Calculations on a neutral Se vacancy (next to 3 Ge and 3 Sb) in GeSb2Se2Te2 (space group R3m) (28-atom cell) with rev-vdW-DF2 yield an average outward displacement of the defect's nearest neighbors of -0.090 Å and a maximum host-atom displacement of 0.153 Å.